DFT results

HSE06 predicts that a P dopant on an O site (PO) (site 6 of 8) in monoclinic AlGa3O8Si [Cm, #8] (substituted fraction x = 1/16) has a calculated widest gap near the Fermi level of 1.668 eV, a calculated gap between filled and empty levels of 1.668 eV, a net spin moment of the cell of 1 μB and a largest spin moment on one atom of 0.437 μB. B1WC gives In5Al3P8 [Cm] a calculated widest gap near the Fermi level of 2.218 eV and a calculated gap between filled and empty levels of 2.218 eV.